Relaxed structures from a DFT study of an O vacancy near the interface of amorphous Al2O3 on bixbyite In2O3(001)

They can include metastable forms and reference structures, such as a clean host or a free molecule. Learned potentials proposed many of the starting structures, and made any amorphous part.

A periodic cell (Al44In48O137, charge +1, net moment 1 μB), relaxed in HSE06:
229
Lattice="10.1571 0 0 0 10.1571 0 0 0 26.5713" pbc="T T T"
O 1.58 1.094 0
O 9.582 3.173 0.005
O 6.511 3.959 0.189
O 1.953 4.502 0.193
O 3.863 9.434 0.358
In 2.66 7.723 0.909
In 0.096 4.939 1.006
In 7.882 2.658 1.143
In 7.594 7.72 1.127
In 0.207 9.794 1.068
In 2.725 2.799 1.19
In 5.308 5.385 1.185
In 5.276 0.535 1.258
O 9.317 1.203 2.12
O 1.185 6.391 2.13
O 6.308 9.064 2.135
O 4.199 4.012 2.247
O 3.99 6.756 2.295
O 1.704 9.12 2.408
O 8.775 4.118 2.48
O 6.762 6.3 2.498
O 9.06 8.627 2.468
O 3.67 1.321 2.581
O 6.501 1.698 2.646
O 1.404 3.594 2.657
In 7.824 0.095 3.317
In 2.65 5.215 3.295
In 10.009 2.652 3.642
In 0.476 7.723 3.623
In 5.502 7.713 3.62
In 4.928 2.664 3.761
In 2.637 0.124 3.952
In 7.801 5.227 4.014
O 3.988 8.701 4.725
O 1.373 1.673 4.833
O 6.461 3.677 4.838
O 9.104 6.796 4.803
O 8.752 1.26 4.875
O 3.66 4.115 4.92
O 1.73 6.331 4.872
O 6.783 9.166 4.85
O 9.242 4.035 5.229
O 6.316 6.433 5.237
O 1.245 9.085 5.196
O 4.187 1.36 5.371
In 5.166 9.871 6.135
In 0.154 0.465 6.206
In 2.673 2.7 6.233
In 7.859 2.756 6.179
In 5.21 4.892 6.23
In 0.159 5.583 6.213
In 2.65 7.748 6.203
In 7.757 7.78 6.193
O 1.252 4.039 7.216
O 4.103 6.442 7.204
O 9.192 9.094 7.194
O 8.697 6.348 7.545
O 3.606 9.184 7.532
O 1.668 1.281 7.588
O 9.041 1.709 7.63
O 6.767 4.001 7.578
O 1.319 6.8 7.645
O 6.39 8.911 7.614
O 4.003 3.68 7.694
In 7.82 0.133 8.456
In 2.661 5.258 8.453
In 0.478 2.711 8.773
In 4.844 7.819 8.756
In 9.954 7.764 8.778
In 5.476 2.843 8.925
In 2.646 0.168 9.102
In 7.758 5.257 9.091
O 6.729 1.342 9.789
O 6.411 6.863 9.812
O 9.095 3.673 9.865
O 1.316 8.763 9.892
O 3.97 1.753 9.964
O 1.684 4.142 9.993
O 3.624 6.408 9.969
O 8.734 9.211 9.966
O 6.369 4.133 10.349
O 9.178 6.437 10.328
O 4.061 9.176 10.304
O 1.228 1.375 10.354
In 5.152 0.54 11.333
In 7.793 2.738 11.284
In 0.131 4.903 11.323
In 5.229 5.669 11.311
In 2.665 7.841 11.314
In 7.722 7.803 11.301
In 0.123 10.011 11.331
In 2.638 2.702 11.378
O 4.113 4.073 12.164
O 6.286 9.172 12.206
O 9.157 1.396 12.369
O 1.227 6.453 12.359
O 6.395 1.835 12.562
O 6.792 6.398 12.614
O 9.092 8.788 12.648
O 8.747 4.145 12.65
O 4.017 6.911 12.697
O 1.681 9.22 12.661
O 1.341 3.68 12.773
O 3.606 1.341 12.853
In 7.661 0.158 13.424
In 2.724 5.3 13.411
In 4.921 2.78 13.833
In 0.395 7.771 13.817
In 9.978 2.757 13.945
In 5.5 7.77 13.954
In 7.876 5.337 14.174
In 2.541 0.102 14.295
O 3.868 4.312 14.824
O 8.923 7.002 14.882
O 6.979 8.975 14.857
O 4.161 9.105 14.985
O 1.054 1.454 15.098
O 6.719 3.601 15.065
O 8.671 1.153 15.185
O 5.809 1.289 15.15
O 6.115 6.17 15.26
O 2.134 6.313 15.258
O 9.355 4.189 15.366
O 1.1 8.953 15.423
Al 7.254 2.036 15.783
Al 7.994 8.098 15.934
Al 4.773 0.216 16.056
Al 10.14 0.203 16.101
Al 6.006 4.745 16.246
O 3.337 1.22 16.271
Al 3.091 4.97 16.305
O 1.632 3.918 16.447
Al 1.716 7.32 16.694
Al 1.908 2.133 16.766
Al 0.072 4.792 16.763
O 9.126 9.081 16.905
O 4.631 4.1 17.154
O 0.166 6.521 17.238
O 7.04 7.643 17.339
O 7.457 4.893 17.376
O 0.618 1.107 17.545
O 7.319 2.11 17.545
O 5.636 9.999 17.513
O 3.02 6.233 17.61
O 1.434 8.557 17.992
Al 9.833 8.14 18.332
Al 8.008 3.511 18.425
O 9.781 3.977 18.375
Al 7.462 6.327 18.386
O 2.417 2.821 18.521
Al 5.865 8.439 18.47
Al 4.142 3.236 18.607
Al 6.517 0.881 18.709
O 4.18 8.217 18.928
O 5.952 6.514 19.235
Al 0.727 0.716 19.286
Al 3.784 6.419 19.313
Al 2.576 8.757 19.301
O 4.991 1.829 19.382
O 8.773 6.976 19.417
Al 1.088 3.591 19.476
O 6.822 9.439 19.559
O 9.723 9.526 19.612
O 6.899 3.931 19.706
O 4.203 4.591 19.715
O 2.42 0.278 19.78
O 7.692 1.467 20.027
O 2.199 7.259 20.126
O 0.263 2.182 20.204
O 1.816 4.725 20.62
Al 5.899 5.298 20.607
Al 8.214 9.873 20.651
Al 3.929 1.014 20.781
Al 6.491 2.58 20.92
O 4.379 6.361 21.194
Al 8.506 6.832 21.231
O 3.087 2.433 21.531
Al 3.621 4.219 21.494
Al 1.57 6.309 21.461
Al 9.307 2.289 21.641
O 5.545 1.227 21.738
O 7.262 5.725 21.683
O 5.439 3.942 21.787
O 7.851 8.412 21.785
O 3.734 9.496 21.779
O 10.008 6.18 21.944
O 9.152 0.55 22.032
O 7.781 2.99 22.088
Al 4.003 7.734 22.22
O 0.211 3.401 22.573
O 2.366 7.308 22.758
Al 1.889 2.809 22.918
O 1.474 0.94 22.953
Al 6.913 4.237 23.081
O 2.786 4.474 23.061
Al 2.928 10.153 23.2
Al 6.922 8.323 23.343
Al 10.149 0.056 23.404
Al 9.957 4.991 23.359
Al 5.711 1.193 23.484
O 5.214 7.757 23.521
O 0.121 8.549 23.939
O 6.883 10.035 23.994
O 4.092 0.917 24.134
O 8.425 4.716 24.117
O 6.16 2.731 24.174
O 6.113 5.397 24.159
O 7.951 7.412 24.419
O 0.888 5.844 24.497
Al 1.757 7.641 24.484
O 2.518 9.293 24.627
O 1.689 3.007 24.689
O 9.48 1.015 24.795
Al 4.85 6.362 24.91
Al 2.411 4.771 25.026
Al 7.502 5.835 25.214
Al 7.912 0.335 25.39
O 3.151 6.785 25.372
Al 9.457 7.781 25.388
O 4.206 4.599 25.544
Al 0.461 2.182 25.615
Al 5.318 3.222 25.637
Al 3.216 0.422 25.753
O 6.062 6.729 26.287
O 0.885 8.045 26.312
O 8.615 9.135 26.323
O 6.936 1.147 26.543
O 4.228 1.956 26.455
O 8.804 6.335 26.508

A periodic cell (Al88In96O275, charge +2), relaxed in HSE06:
459
Lattice="10.1571 10.1571 0 -10.1571 10.1571 0 0 0 26.5713" pbc="T T T"
O -0.59 3.191 0.009
O -8.572 11.279 0.04
O -3.723 3.954 0.187
O 1.95 4.502 0.207
O -3.625 14.147 0.175
O 1.962 14.641 0.245
O 3.867 9.453 0.344
O -6.288 9.469 0.396
In -7.478 7.742 0.929
In 2.669 7.741 0.909
In 0.095 4.941 1.027
In 0.091 15.106 1.032
In -2.294 2.668 1.139
In -2.536 7.743 1.135
In 7.576 7.731 1.124
In 0.228 9.821 1.061
In -2.257 12.832 1.121
In 0.185 19.954 1.06
In 2.725 2.808 1.22
In 5.295 5.397 1.185
In 5.282 10.708 1.246
In 2.729 12.931 1.214
In -4.794 5.408 1.257
In -4.862 10.714 1.27
O -0.842 1.211 2.119
O 1.185 6.402 2.134
O -3.832 9.078 2.141
O 6.301 9.077 2.135
O -0.83 11.379 2.117
O 1.198 16.552 2.138
O 4.199 14.187 2.243
O -6.146 6.774 2.327
O 3.986 6.765 2.297
O -5.947 14.171 2.264
O -8.472 9.117 2.395
O 1.716 9.145 2.406
O -1.395 4.12 2.483
O -3.352 6.325 2.523
O -1.084 8.656 2.478
O 3.666 11.482 2.549
O -1.386 14.284 2.474
O -3.407 16.472 2.498
O -1.106 18.785 2.466
O -6.463 11.482 2.644
O -3.641 11.876 2.641
O 6.496 11.866 2.648
O 1.399 3.602 2.682
O 1.408 13.756 2.667
In 2.656 5.226 3.306
In -2.325 10.272 3.318
In 7.824 10.261 3.326
In 2.654 15.378 3.302
In -4.638 7.728 3.627
In 0.491 7.736 3.627
In 5.504 7.743 3.642
In -0.146 12.818 3.635
In 0.458 17.88 3.622
In -0.158 2.657 3.671
In -5.199 12.83 3.789
In 4.915 12.826 3.763
In -7.568 10.263 3.917
In 2.665 10.294 3.975
In -2.355 15.413 4.001
In -2.347 5.211 4.05
O -6.195 8.725 4.697
O 4.005 8.713 4.748
O 1.425 1.67 4.842
O -1.043 6.802 4.806
O 1.335 11.838 4.833
O 6.445 13.849 4.823
O -1.059 16.965 4.807
O 3.68 4.109 4.93
O 1.742 6.338 4.875
O -3.373 9.185 4.861
O 6.783 9.179 4.851
O -1.438 11.444 4.89
O 8.78 11.422 4.868
O -3.656 13.847 4.85
O 3.655 14.291 4.916
O 1.726 16.502 4.871
O 6.318 6.421 5.23
O -3.839 6.468 5.247
O -8.923 9.091 5.195
O 1.245 9.091 5.197
O -0.875 14.228 5.198
O -0.936 4.021 5.258
O 4.079 11.487 5.282
O -5.767 11.611 5.526
In -5.027 9.812 6.115
In 0.159 0.485 6.227
In -2.374 2.691 6.221
In 0.166 5.575 6.214
In -7.527 7.749 6.209
In -2.379 7.79 6.195
In 2.681 7.768 6.203
In 7.739 7.78 6.204
In 5.226 9.966 6.198
In 0.152 10.628 6.196
In 2.673 12.86 6.221
In -2.229 12.994 6.175
In -4.938 15.052 6.238
In 5.221 15.059 6.234
In 0.169 15.761 6.221
In -7.443 12.85 6.254
O 1.282 4.045 7.212
O 4.102 6.433 7.204
O -6.05 6.461 7.191
O -0.961 9.113 7.202
O 6.343 11.521 7.166
O 1.247 14.194 7.21
O -0.976 19.259 7.176
O -3.361 4.126 7.548
O -6.552 9.173 7.529
O 3.628 9.208 7.534
O -1.46 16.476 7.537
O -1.032 1.719 7.635
O -1.437 6.387 7.553
O 1.333 6.81 7.635
O 6.402 8.757 7.617
O -3.769 8.999 7.615
O -8.433 11.439 7.586
O 1.648 11.435 7.586
O -1.158 11.872 7.617
O -3.386 14.107 7.588
O 4.014 13.83 7.669
O -6.136 13.854 7.72
O 1.319 16.96 7.653
In 7.746 10.33 8.399
In 2.685 15.397 8.441
In 2.659 5.268 8.455
In -2.29 10.275 8.495
In 0.487 2.714 8.768
In -5.311 7.818 8.759
In -0.181 7.752 8.787
In 4.859 7.806 8.752
In 0.496 12.863 8.772
In 5.57 12.869 8.768
In -0.226 17.942 8.765
In -4.707 13.04 8.982
In -2.397 5.254 9.084
In -7.518 10.319 9.113
In 2.671 10.325 9.101
In -2.382 15.409 9.103
O -3.442 11.5 9.73
O 6.412 6.824 9.827
O -3.737 6.878 9.796
O -1.049 3.68 9.87
O 1.334 8.758 9.89
O 8.713 9.216 9.924
O 6.788 11.465 9.926
O 4.004 11.896 9.913
O -1.052 13.809 9.851
O 1.312 18.917 9.886
O 1.695 4.137 9.994
O 3.634 6.399 9.97
O -1.398 9.198 9.986
O -6.182 11.9 9.974
O 1.698 14.292 9.977
O 3.63 16.561 9.954
O -3.796 4.097 10.289
O -0.973 6.433 10.331
O -6.099 9.171 10.298
O 4.085 9.163 10.307
O 1.243 11.524 10.349
O -0.968 16.589 10.318
O 1.234 1.371 10.352
O -3.763 14.285 10.371
In -2.38 2.735 11.282
In 0.131 4.889 11.324
In -4.917 5.626 11.274
In 5.237 5.666 11.323
In -7.497 7.828 11.308
In -2.424 7.778 11.31
In 2.688 7.835 11.313
In 7.718 7.816 11.278
In 0.152 9.997 11.343
In -5.015 10.677 11.344
In 5.19 10.708 11.319
In -2.351 12.879 11.283
In 2.681 12.85 11.346
In 0.143 15.05 11.309
In 0.102 20.17 11.31
In 2.635 2.692 11.386
O -3.862 9.157 12.192
O 6.287 9.164 12.22
O -6.031 14.211 12.159
O 4.123 14.22 12.157
O 1.23 16.601 12.348
O -0.99 1.392 12.378
O 1.237 6.439 12.354
O -0.999 11.533 12.354
O -3.757 11.967 12.547
O -3.37 6.369 12.6
O 6.408 11.998 12.613
O -1.407 14.29 12.624
O -3.352 16.556 12.605
O -1.067 18.944 12.626
O -1.406 4.136 12.653
O -6.135 6.892 12.673
O 4.027 6.896 12.7
O -1.053 8.772 12.653
O -8.479 9.214 12.654
O 1.693 9.198 12.661
O 1.345 13.817 12.736
O 1.348 3.668 12.778
O 3.62 11.482 12.831
O -6.547 11.477 12.852
In 2.736 5.284 13.407
In -2.49 10.286 13.424
In 7.664 10.316 13.431
In 2.727 15.442 13.389
In 0.4 7.74 13.82
In -5.233 12.902 13.842
In 4.921 12.917 13.848
In 0.391 17.931 13.795
In -0.176 2.739 13.947
In -4.663 7.742 13.946
In 5.526 7.764 13.946
In -0.166 12.898 13.918
In -2.281 5.316 14.173
In -2.284 15.482 14.15
In -7.614 10.235 14.302
In 2.569 10.236 14.281
O 3.88 4.292 14.821
O 3.804 14.405 14.804
O -1.232 17.152 14.85
O -1.241 6.983 14.88
O -3.183 8.947 14.853
O 6.998 8.968 14.868
O -6 9.071 14.977
O 4.181 9.078 14.982
O 1.061 1.435 15.101
O -3.428 3.6 15.093
O 1.055 11.574 15.061
O -3.451 13.717 15.051
O 6.123 6.143 15.241
O 2.146 6.289 15.249
O -1.487 11.285 15.174
O 8.68 11.302 15.198
O -4.353 11.391 15.162
O 5.819 11.438 15.172
O -4.049 6.153 15.255
O -0.828 14.328 15.315
O 2.144 16.453 15.252
O -0.79 4.174 15.371
O 1.119 8.921 15.417
O 1.092 19.084 15.431
Al -2.912 12.155 15.774
Al 7.264 12.187 15.796
Al -2.173 8.076 15.942
Al 8.02 8.082 15.936
Al -0.013 0.19 16.108
Al -5.388 10.314 16.081
Al -0.011 10.331 16.079
Al 4.795 10.341 16.056
O 3.343 11.339 16.234
Al -4.155 14.876 16.225
Al -4.119 4.755 16.276
Al 3.102 4.953 16.302
O -6.814 11.346 16.266
Al 3.046 15.082 16.284
O 1.649 3.895 16.448
O 1.581 14.029 16.401
Al 1.735 7.313 16.676
Al 1.912 12.256 16.716
Al 0.029 14.926 16.717
Al 1.658 17.432 16.689
Al 1.924 2.11 16.768
Al 0.095 4.777 16.759
O -1.018 9.058 16.895
O -1.022 19.23 16.921
O 4.63 14.261 17.119
O 0.188 6.509 17.221
O -5.523 14.239 17.151
O 0.087 16.656 17.195
O 7.067 7.612 17.337
O -2.677 4.897 17.407
O -3.109 7.618 17.356
O -2.713 15.015 17.36
O 5.661 9.973 17.515
O 0.629 11.241 17.515
O -2.87 12.214 17.538
O 0.642 1.081 17.552
O 3.038 6.226 17.599
O -4.601 9.907 17.577
O 7.334 12.259 17.559
O 2.829 16.259 17.647
O 1.467 8.555 17.978
O 1.438 18.635 18.032
Al -0.279 8.145 18.328
O -0.414 14.086 18.303
Al -2.126 3.501 18.435
O -0.353 3.967 18.379
Al -2.574 6.345 18.405
O 2.445 12.941 18.45
Al -2.18 13.624 18.404
Al -2.67 16.448 18.381
Al -0.331 18.282 18.358
O 2.432 2.804 18.527
Al 5.895 8.409 18.475
Al -4.32 8.306 18.577
Al -6.004 13.388 18.612
Al 4.168 13.356 18.557
Al -3.666 10.983 18.709
Al 6.539 11.015 18.716
O 4.203 8.208 18.927
O -6.026 7.978 18.97
O 5.976 6.503 19.233
Al 3.797 6.415 19.307
Al -7.568 8.697 19.349
Al 2.602 8.759 19.292
Al -9.401 10.85 19.291
Al 0.746 10.875 19.26
Al 1.085 13.75 19.335
O -3.941 6.608 19.416
O -1.253 6.975 19.432
O -5.15 11.987 19.399
O 5 11.959 19.36
Al 3.334 16.353 19.405
O -1.368 17.103 19.43
Al 1.108 3.578 19.484
O -3.351 9.423 19.585
O 6.846 9.416 19.566
O -0.419 9.539 19.59
O -0.421 19.676 19.619
O -3.217 3.913 19.73
O 4.206 4.593 19.713
O -3.257 14.078 19.7
O 4.29 14.711 19.664
O -7.699 10.402 19.767
O 2.436 10.439 19.773
O -2.447 11.62 20.022
O 7.708 11.6 20.042
O 2.213 7.262 20.118
O 0.289 2.163 20.21
O 0.291 12.36 20.154
O 1.872 15.04 20.234
O 2.113 17.475 20.317
O 1.828 4.724 20.629
Al -4.217 5.309 20.592
Al -1.931 9.848 20.638
Al -4.243 15.457 20.612
Al 8.239 9.852 20.663
Al -6.235 11.156 20.791
Al 3.949 11.178 20.765
Al -3.697 12.725 20.904
Al 6.534 12.731 20.935
O -5.873 6.241 21.222
O 4.396 6.37 21.188
Al -1.642 6.813 21.23
Al -1.594 16.951 21.248
Al 1.573 6.319 21.447
Al 3.712 14.392 21.432
Al 3.619 4.218 21.494
Al -0.912 12.43 21.543
O -7.071 12.586 21.527
O 3.112 12.631 21.516
Al 1.664 16.31 21.642
Al -0.819 2.274 21.652
O -2.864 5.691 21.738
O -4.623 11.373 21.741
O 5.554 11.391 21.733
O -2.869 15.861 21.691
O -2.29 8.394 21.786
O 7.894 8.383 21.794
O -6.409 9.479 21.793
O 3.741 9.508 21.773
O -4.725 14.101 21.783
O 5.472 14.096 21.797
O -0.134 6.175 21.956
O -0.989 10.698 21.997
O 9.175 10.694 22.047
O -0.11 16.273 21.987
O -2.342 2.974 22.109
O -2.417 13.114 22.087
Al -6.17 7.702 22.195
Al 4.015 7.742 22.214
O 0.138 13.544 22.489
O 0.236 3.392 22.584
O 2.49 14.823 22.68
O 2.378 7.306 22.75
Al 1.817 13.014 22.794
Al 1.912 2.794 22.934
O 1.485 11.135 22.94
O 2.405 17.493 22.874
O -8.656 11.08 22.967
Al -3.196 4.252 23.082
O 2.809 4.457 23.08
Al -3.247 14.381 23.078
Al -7.211 10.115 23.229
Al 2.938 10.183 23.186
Al -3.23 8.318 23.336
Al 6.949 8.302 23.341
Al 0.012 0.051 23.422
Al -0.172 4.989 23.365
Al 0.001 10.236 23.382
Al -0.207 15.107 23.384
O -4.937 7.723 23.492
O 5.229 7.757 23.515
Al -4.443 11.35 23.484
Al 5.737 11.346 23.479
O 0.129 8.571 23.934
O -3.267 10.034 23.99
O 6.903 10.022 23.989
O 0.125 18.705 23.968
O -1.697 4.725 24.14
O 4.113 11.084 24.124
O -1.737 14.833 24.142
O -4.012 5.386 24.187
O -6.053 11.063 24.152
O -4.006 12.887 24.181
O 6.189 12.88 24.172
O -4.047 15.543 24.164
O -2.204 7.432 24.436
O -2.198 17.534 24.425
O 0.91 5.852 24.504
Al 1.773 7.653 24.473
Al 1.762 17.839 24.549
O 2.525 9.312 24.605
O 1.659 13.292 24.58
O 0.863 16.006 24.551
O 1.698 3.004 24.706
O -7.647 9.325 24.693
O -0.658 1.013 24.816
O -0.668 11.203 24.769
Al -5.317 6.342 24.896
Al 4.859 6.378 24.906
Al 2.417 4.771 25.038
Al 2.331 14.994 25.127
Al -2.635 5.851 25.22
Al -2.659 15.96 25.236
O 4.115 14.727 25.281
O 3.163 6.808 25.376
Al -0.687 7.808 25.386
Al -2.231 10.511 25.375
Al 7.922 10.487 25.389
Al -0.702 17.914 25.397
O 3.147 16.953 25.467
Al 0.462 2.195 25.637
O 4.208 4.615 25.572
Al 0.483 12.387 25.556
Al -4.834 13.397 25.64
Al 5.272 13.41 25.575
Al 3.233 10.594 25.732
Al -6.934 10.611 25.782
O -4.116 6.713 26.299
O 6.062 6.737 26.288
O 0.895 8.072 26.313
O 8.61 9.121 26.318
O -1.524 9.164 26.323
O 0.879 18.2 26.336
O 4.222 12.139 26.431
O -1.348 6.357 26.52
O -3.206 11.318 26.538
O 1.597 11.298 26.511
O -5.921 12.134 26.481
O -1.357 16.481 26.53
O 6.954 11.292 26.552
O -0.545 13.347 26.563
